monoclinic HfO2 in P21/c, Ca on Hf's site next to Nb on Hf's site, charge 0, spin 1/2, about C1 symmetry, nucleus: Ca with 7 O at 2.21 to 2.40 Å, part of the defect, 2.27 Å from the atom with the most spin by DFT-HSE06 (remark: this charge is never the stable one) → CQ(⁴³Ca) -1.75 MHz, EFG asymmetry parameter η 0.28, Voronoi spin population of the atom -0.001 electrons, Nd↑ − Nd↓ in the atom's PAW sphere -0.001 electrons
monoclinic Ga2O3, Fe_Ga–Ca_Ga, charge -1, spin 5/2, on the Ga site with 6 O at a mean 2.00 Å and the Ga site with 6 O at a mean 2.00 Å, about C1 symmetry, nucleus: Ca with 6 O at 2.16 to 2.31 Å, part of the defect, 3.08 Å from the atom with the most spin by r2SCAN on HSE06 geometries → CQ(⁴³Ca) -2.84 MHz, Voronoi spin population of the atom 0.001 electrons
alpha-Al2O3 in R-3c, Ca_Al–Ca_Al, charge -1, spin 1/2, about C1 symmetry, nucleus: Ca with 6 O at 2.08 to 2.34 Å, part of the defect, 2.12 Å from the atom with the most spin by r2SCAN on HSE06 geometries → CQ(⁴³Ca) -4.90 MHz, Voronoi spin population of the atom 0.017 electrons